{"formula": "Cl2 Mg1 O8", "sg": "P2_1/c", "xc": "r²SCAN", "calculated maximum bandgap in the neighbourhood of the Fermi energy [eV]": 6.556, "calculated E_gap (HOMO-LUMO) [eV]": 6.556}
{"formula": "Li5NBr2", "sg": "Immm", "case": "Te substituting for Br, 1 in 8", "xc": "HSE", "calculated maximum bandgap in the neighbourhood of the Fermi energy [eV]": 2.474, "calculated E_gap (HOMO-LUMO) [eV]": 0.193, "total magnetic moment per cell [μB]": 1, "maximum spin magnetic moment on a single atom [μB]": 0.295}